Crystal; Method; Remark; Reaction threshold energy from thermochemistry at 0 K [eV]
gas-phase ion-pair formation e⁻ + SiEtF2 → SiF2⁻ + C2H5⁺ + e⁻; B2GP-PLYP-D3(BJ)//ωB97X-D3(BJ); not checked against measurements; 9.45